DFT results

fluorinated monoclinic HfO2(-111) with a surface F density of 18.3 × 10¹⁴ cm⁻², Hf atom (bonded to 3 N and 5 C, and to F of the surface) of intact adsorbed HfCp(NMe2)3, areal coverage of 0.76 per square nanometer; PBEsol ΔSCF on r²SCAN+rVV10 geometries (remark: not checked against measurements; the surface is metastable, as it has a lower form; a bond of the surface opens; less sure for a transition metal in a compound); Hf 4f7/2 XPS chemical shift relative to hafnium bonded to 3 N and 5 C in gaseous cyclopentadienyl tris(dimethylamino)hafnium: 1.99 eV
non-crystalline SiO2 carrying 4.1 fluorine atoms per nm² of surface, N atom (bonded to 2 C and Hf, and to Si of the surface) of intact adsorbed Hf(NEtMe)4, areal coverage of 0.69 per square nanometer; r²SCAN on r²SCAN+rVV10 geometries (remark: one small patch, and a learned potential made the glass; the surface is metastable, as it has a lower form); Bader charge on N in the ground state: -1.45 e; Bader charge of N with the core hole (hole charge included): -1.29 e; gain in QTAIM electron population of the adsorbate due to the core hole (exaggerates the charge transfer): 0.15